Computed values

According to PET-OMat-S (machine-learned potential), Mo2Sn3Sb [Fmm2] (remark: without LO-TO splitting) has a highest Γ-point phonon frequency of 226 cm⁻¹.

According to DFT (r2SCAN), monoclinic Al3 Ga1 N3 P1 [Cm] (+1.5% isotropic strain within the (010) plane) has a mean atomic volume of 13.1 Å^3/atom.

According to r2SCAN+D3(BJ)-ATM, cubic K₂LiAlH₆ (remark: without LO-TO splitting) has a highest Γ-point phonon frequency of 1538 cm⁻¹.

According to SCAN, monoclinic Si3 Sn1 [P2/m] (in the unit cell of GeSi₃) has a density of electronic states g(E) within roughly 0.2 eV on either side of the Fermi level of 0.044 states/eV per atom.

According to PET-OMat-S (machine-learned potential), trigonal C2 Ge1 Si2 Sn1 [P3m1] has a modulus of rigidity (Hill average) of 65.25 GPa, a Young's modulus (Voigt–Reuss–Hill average) of 163.1 GPa, a stiffness matrix element C11 of 184.7 GPa, a stiffness matrix element C12 of 53.98 GPa, a stiffness matrix element C13 of 67.56 GPa and a stiffness matrix element C33 of 238.5 GPa.

According to hybrid DFT (HSE06), tetragonal Ag3 F1 H2 [I4/mmm] has a ΔE_f of -0.15 eV atom⁻¹.

According to DFT-PBEsol, SrPbF4 [R-3m] (remark: without LO-TO splitting) has a highest Γ-point phonon frequency of 304 cm⁻¹.

At the hybrid DFT (HSE06) level, tetragonal Ga1 Pt1 Zn2 [P4/mmm] (remark: doubtful) shows a ⟨v_F⟩ of 11.94 10⁵ m/s.